Computed values

Calculations on the gas-phase ligand exchange Ni(acac)2 + Al(CH3)3 → Ni(acac)(CH3) + Al(acac)(CH3)2 (acac: acetylacetonate) with PW6B95-D3(BJ)//ωB97X-D3(BJ) (remark: not checked against measurements; a ground state's spin is unsure) yield a ΔH_r(T = 298 K) of -72.2 kJ/mol.
Calculations on a free-standing (111) film of 5 cation layers cut from cubic (Fm-3m) ZrO2 (with 2 × (O replaced by 2 F) on each face per 45 Å² cell) with LDA on r2SCAN+rVV10 geometries (remark: not checked against measurements) yield a parent bulk phase energy with the monoclinic (P21/c) bulk set to zero of 94.9 meV per cation.
Calculations on As on Si's site next to C on O's site in alpha-quartz SiO2 (P3221) (net spin 2 μB at charge +3 and 1 μB at charge +2, in a metastable form at charge +2) with HSE (remark: it has rearranged away from the named sites; one charge is never the lowest (negative U); the same atoms are lower as another defect; the spin is unsure; the pair isn't bound at some charges; an unsure charge correction; such values missed their lab check) yield a 0 K emission peak width (FWHM) for capture of a CBM electron by the +3 charge state of 0.64 eV.
Calculations on Cl diffusion along the coincidence interface of Cu(111) with Si-terminated 3C-SiC(111) (13:9 supercell match, relative rotation 13.9°, with the strain (-1.4% and -1.4%) applied to SiC) with r²SCAN (remark: this method missed its lab check; an idealized interface) yield an E_m(Cl_Cu–V_Cu) along [-101] of 2.50 eV, an E_m(Cl_Cu–V_Cu) along [1-21] of 2.50 eV, a barrier to chlorine migration by an interstitial or interstitialcy mechanism along [-101] of 1.33 eV and a barrier to chlorine migration by an interstitial or interstitialcy mechanism along [1-21] of 1.33 eV.
Calculations on an O atom (bonded to 1 In, 1 Ga and 1 Zn; 2.73 Å from the defect) at an O vacancy (charge 0; the missing O was bonded to 1 Ga and 3 Zn; nearest metals Ga at 1.4 Å, Zn at 1.7 Å, Zn at 1.7 Å, Zn at 2.3 Å and Zn at 3.3 Å) in amorphous In-Ga-Zn oxide (In:Ga:Zn = 1:1:2) with r²SCAN (remark: not checked against measurements; a learned potential made the glass; with the core hole its sign may differ) yield an initial-state O 1s core-level binding energy shift relative to the O average in the defect-free film of -0.40 eV and an O 1s binding energy shift in the initial-state approximation, relative to the same atom without the defect of -0.01 eV.
Calculations on Y on Zr's site in ZrSiO4 (I41/amd) (charge 0, spin 1/2, about C1 symmetry, nucleus: Zr with 8 O at 2.06 to 2.31 Å, 2.13 Å from the atom with the most spin) with PBEsol on HSE06 geometries (remark: the defect's images may have set the spin's place) yield an e²qQ/h (⁹¹Zr) of -23.4 MHz and a Voronoi atomic spin population ρ of -0.009 electrons.
With transition-state theory on RPBE//r2SCAN+rVV10, we obtain for the reaction NH3(g) → NH2* + H* (dissociative adsorption; NH2 goes to the B atom and H to the N atom) at two bonded surface atoms (bare B and bare N) on adsorbate-free GaN(10-10) (in-plane supercell area 1.32 nm²) (remark: r2SCAN+rVV10 missed its lab check on barriers; a higher saddle may lie on the way) a log10 of the reaction rate per free site in s⁻¹ from the gas at 1 Torr and 700 °C of -1.1, a log10 of the reaction rate per free site in s⁻¹ from the gas at 1 Torr and 900 °C of -0.4 and a log10 of the reaction rate per free site in s⁻¹ from the gas at 1 Torr and 1100 °C of 0.1.
Calculations on La replacing Hf next to W replacing Hf in m-HfO2 (charge -1, spin 1, about C1 symmetry, nucleus: Hf with 7 O at 1.98 to 2.35 Å, 3.46 Å from the atom with the most spin) with PBEsol on HSE06 geometries yield a Voronoi atomic spin population ρ of 0.021 electrons.
With r²SCAN, we obtain for P on In's site next to Sn on In's site in zinc-blende InP (F-43m) (charge +1, atom: P with 3 P at 2.24 Å, part of the defect) a ground-state q_Bader(P) of 0.00 e and a Δq_Bader(P) relative to the pristine bulk of 0.82 e.
Calculations on the second intermediate in the aqueous cleavage of the Ge-Ge bond of Ge(GeH3)(OH)2-GeH3 (a cluster model of germanium) by F⁻ (no further explicit waters, etchant at 1 mol/L, associative path; at this point: with the bond broken and a new group on the center) with ωB97M-V/SMD//B3LYP-D4 yield an IAO charge on the central Ge atom of 1.39 e, a leaving Ge atom charge (IAO) of -0.41 e and a Wiberg bond order of the new Ge–F bond of 0.57.
With RPBE, we obtain for the N-terminated rock-salt TaN(111) / fcc Ir(111) junction (listed from the bottom up, matched at 3:4 surface cells, strained by up to 0.5%, each crystal's close-packed rows turned from the last one's by 30°) (remark: the same calculation in r2SCAN missed its lab check; an idealized interface; a layer is distorted or partly rebuilt; counted to the lower form of the bare face) a work of adhesion (WoA) at the bottom TaN/top Ir interface of 3.11 J/m².
Calculations on an ordered substitutional alloy with Hf occupying 1/16 of the Cu sites in Cu (No. 225) (Cu15Hf (neutral, Im-3m), loaded in tension along [110] with the transverse and shear stresses relaxed) with r²SCAN (remark: not checked against measurements; earlier instabilities weren't tested) yield an ideal tensile strength σ_ideal at the first Cauchy stress maximum of 3.79 GPa, an engineering strain at the peak of the tensile stress–strain curve of 5.5 % and a solute-induced relative change in the host's ideal strength in tension of -30.2 %.
Calculations on the gas-phase dissociation MoCl(NCMe)2⁺ (rearranged) → MoCl(NCMe) + MeCN⁺ (NCMe: acetonitrile) with ωB97M-V//ωB97X-D3(BJ) (remark: not checked against measurements; unsure, as CCSD(T) disagrees; a ground state's spin is unsure) yield a 0 K dissociation energy of 7.19 eV.
With optB88-vdW on rev-vdW-DF2 geometries, we obtain for an ordered monolayer of the carboxylic acid C5H10O2 (R-COOH → RCOO* + ½ H2, R = butyl) on bare Ta(110) (5.21 molecules per nm², 2 per cell) (remark: this kind of calculation missed its lab check; such changes were mostly too negative; noisy by about 0.05 eV; a carboxylate has bent over, and binds through its carbon too) a work function difference (coated minus uncoated) of -1.24 eV.
With optB88-vdW//rev-vdW-DF2, we obtain for SiH4* → SiH3* + H* on Mo(110) precovered with 6.2 I/nm² (slab cell with a surface area of 1.12 nm²) (remark: the same calculation in rev-vdW-DF2 missed its lab check on clean surfaces' barriers; an adsorbed state may be short-lived; the saddle is mainly another motion than the bond's breaking) an E_a,rev (from separately adsorbed products) of 1.12 eV.
With LAK with a full core hole on r2SCAN geometries, we obtain for an O atom (neighbours Ga at 1.82 Å (which has 4 O), Ga at 1.84 Å (4 O), Zn at 2.09 Å (5 O)) in amorphous In-Ga-Zn oxide (In:Ga:Zn = 2:3:1) (defect-free, quenched sample 5, 1 eV broadening, energy scale calibrated to ZnO's measured peak) (remark: such values missed their lab check; a learned potential made the glass) an onset energy of the oxygen K-edge NEXAFS spectrum at the 0.25 Mb level of 532.29 eV, a center of gravity of the O K-edge absorption from 528 to 548 eV of 538.86 eV, a 1st peak energy in O K-XANES (of 3 peaks) of 534.7 eV, an O K-edge XAS peak position (peak 2 of 3) of 536.4 eV and an E_peak (O K-edge absorption, peak 3 of 3) of 543.1 eV.
With PBEsol ΔSCF on HSE06 geometries, we obtain for an Al atom (bonded to 2 O at 1.74 to 1.78 Å and 1 C at 1.90 Å; 2.9 Å from the defect's centre; 0.4 Å into the amorphous Al2O3 from the interface at the C face (000-1) of 4H-SiC) at an O vacancy (charge +2; 1.8 Å into the amorphous Al2O3 from the interface at the C face (000-1) of 4H-SiC) in a stack of heterostructure of Al2O3 on 4H-SiC with (0001) substrate orientation (remark: atoms' shifts narrowly missed their lab check; one small model of the interface; includes a wider rearrangement of the stack; atoms move off their sites; the frozen core made Al's shifts 12% off in test molecules) a defect-induced shift in the Al 2p binding energy of the same atom of 0.79 eV, an initial-state term of ΔE_B(Al 2p) relative to the same atom in the defect-free model of 1.16 eV and a final-state (screening) contribution to the Al 2p binding energy shift relative to the same atom in the defect-free structure of -0.37 eV.
Calculations on an O atom (bonded to 3 In and 1 Ga; to 3 In without the defect; 3.28 Å from the defect) at an O vacancy holding two H (charge +2; as one H on metal and a hydroxyl; the missing O was bonded to 1 In and 2 Ga; nearest metals Ga at 1.8 Å, Ga at 2.0 Å, In at 2.6 Å, In at 3.3 Å and In at 3.3 Å) in In-Ga-O in the amorphous phase (In:Ga at. ratio 2:1) with LAK on r2SCAN geometries (remark: such values missed their lab check; a learned potential made the glass; includes a lasting rearrangement of the glass) yield a ¹⁷O QCC (C_Q) of 3.00 MHz.
Calculations on the reaction Al(N(CH3)2)3* → Al(N(CH3)2)2* + N(CH3)2* on Al/Ni-terminated NiAl(110) precovered with 1.2 iPr-dad per nm² (1.64 nm² cell, iPr-dad: 1,4-diisopropyl-1,4-diazabutadiene) with harmonic transition-state theory on optB88-vdW//rev-vdW-DF2 (remark: the same calculation in rev-vdW-DF2 missed its lab check on clean surfaces' barriers; may be too fast, as any rise to the separated fragments isn't counted) yield a log10(k_f/s⁻¹) at 200 °C of 3.0, a log10(k_f/s⁻¹) at 300 °C of 4.8 and a log10(k_f/s⁻¹) at 400 °C of 6.0.
With one-shot HSE06 on r2SCAN+rVV10 orbitals and geometries, we obtain for a freestanding anatase-phase (I41/amd) TiO2 nanosheet with (101) faces and 6 cation layers (p(2×1), clean surfaces, 2 substitutional Dy at Ti sites with 1 O vacancy per 39 Å² cell, dopants in the surface cation layer) (remark: not checked against measurements; one-shot gaps come out too wide in this compound; the k-mesh can miss a band edge; 4f levels left out) a χ (dopant-side surface) of 3.01 eV, an electron affinity of the far surface of 4.24 eV and a calculated band-gap energy (counting any surface states) of 4.15 eV.
Calculations on an O atom (neighbours Ga at 1.85 Å (which has 4 O), Ga at 2.08 Å (5 O), In at 2.12 Å (5 O); 2.16 Å from the defect) at an O vacancy (charge +2; the missing O was bonded to 1 In and 3 Ga; nearest metals In at 2.0 Å, Ga at 2.3 Å, Ga at 2.3 Å, Ga at 2.6 Å and Ga at 3.4 Å) in amorphous 1:2:1 indium-gallium-zinc oxide (broadened by 1 eV, energy scale aligned to the experimental peak of ZnO) with r2SCAN with half a core hole (remark: such values missed their lab check; a learned potential made the glass; includes a lasting rearrangement of the glass) yield an onset energy of the oxygen K-edge NEXAFS spectrum at the 0.25 Mb level of 531.53 eV, a center of gravity of the O K-edge absorption from 528 to 548 eV of 538.66 eV, a 1st peak energy in O K-XANES (of 3 peaks) of 534.2 eV, an O K-edge XAS peak position (peak 2 of 3) of 537.4 eV and an E_peak (O K-edge absorption, peak 3 of 3) of 546.1 eV.
With r2SCAN+rVV10, we obtain for the band of the bend of CH bonded to two C and Ir (the 6th highest in wavenumber of 6 such; 3 modes per cell) at the reacting site after the step RuCp2 → Ru(C5H5)* + C5H5* on Ir(111) covered by a quarter monolayer of fcc-hollow O in a (2×2) structure (1.0 nm² per periodic cell) (remark: not checked against measurements; the product may have lower forms) an IR intensity per cell with the field normal to the surface of 7.9 km/mol.
Calculations on a Li interstitial in ZnMgO2 (No. 26) (chemically ordered alloy) with HSE yield a nearest-neighbour distance d_NN of Li (neighbour: O), charge +1 of 1.94 Å.
With r2SCAN on HSE06 geometries, we obtain for F on O's site next to Li on Ga's site in beta-Ga2O3 (C2/m) (charge 0, spin 1/2, on the Ga site with 4 O at a mean 1.84 Å and the O site with 3 Ga at a mean 1.91 Å, about C1 symmetry, nucleus: F with 1 Li at 1.93 Å and 2 Ga at 2.02 to 2.03 Å, part of the defect, 3.01 Å from the atom with the most spin) (remark: in a test radical the isotropic part was over 25% off the all-electron value) an a_iso(¹⁹F) of -2.56 MHz and a ¹⁹F axial hyperfine parameter (A∥ − a_iso)/2 of 4.30 MHz.